Computed values

vacuum-separated Hf₀.₅Zr₀.₅O₂ (100) slab containing 6 cation planes and constructed from the non-centrosymmetric orthorhombic structure (space group Pca2_1), polar axis c, Hf and Zr in alternate planes, 1×2 cell, bare, doped with 1 Ta for Hf and 1 N for O per 51 Å² cell, dopants in the second cation layer at the face with the lower vacuum level before doping; r2SCAN+rVV10 (remark: not checked against measurements; the doped film is only metastable); solution energy (taking up monoclinic TaON and giving off monoclinic HfO2): 0.374 eV per Ta; change on doping in the vacuum-level step (face with the higher vacuum level before doping minus face with the lower vacuum level before doping): 0.07 eV